* a-Si3N4 with 4.3 NH2/nm² and 4.3 NH/nm², reaction N-H* + MoCp2H2 → N-MoH(C5H5)2* + H2 (MoCp2H2 = bis(cyclopentadienyl)dihydridomolybdenum), surface cell area 1.16 nm²: rev-vdW-DF2//r2SCAN+rVV10 (remark: not checked against measurements; its edge-sharing tetrahedra may be unusually reactive; one patch of a glass that a learned potential made; the slab has a lower form) ΔE, separated reactants → adsorbed products 0.05 eV, energy of the separated products relative to the separated reactants 0.16 eV, overall reaction energy, separated reactants to separated products (annealed surface) -0.05 eV, E_des of the gaseous product 0.11 eV
* clean MgO(100) surface, reaction Mg* + BF3(g) → [1 B in Mg's place, with 1 F adsorbed]* + MgF2(g) at a top Mg atom (originally bonded to 5 O), 1.41 nm² supercell: rev-vdW-DF2//r2SCAN+rVV10 (remark: not checked against measurements) conversion reaction energy 2.83 eV
* Al(Me-amd)I2 surface species on Al/Ir-terminated IrAl(110), Me-amd: N,N'-dimethylacetamidinate: r2SCAN+rVV10//rev-vdW-DF2 (remark: the same calculation in rev-vdW-DF2 missed its lab check; an adsorbate has partly split; some starts fell apart, so it may be short-lived) chemisorption or physisorption energy (negative if bound) -2.92 eV, formation energy with Al(s), CH4(g), NH3(g), HI(g) and H2(g) as reference species -1.30 eV
* an adlayer of atomic H on Si-terminated IrSi(011) (axes b < a < c), 1.57 nm² cell: RPBE//rev-vdW-DF2 (remark: not checked against measurements) average formation energy per adsorbate with respect to H2 gas, 0.6 adsorbates/nm² -0.23 eV, average formation energy per adsorbate with respect to H2 gas, 7.6 adsorbates/nm² -0.37 eV, average formation energy per adsorbate with respect to H2 gas, 10.2 adsorbates/nm² -0.39 eV, average formation energy per adsorbate with respect to H2 gas, 12.7 adsorbates/nm² -0.33 eV, average formation energy per adsorbate with respect to H2 gas, 17.8 adsorbates/nm² -0.19 eV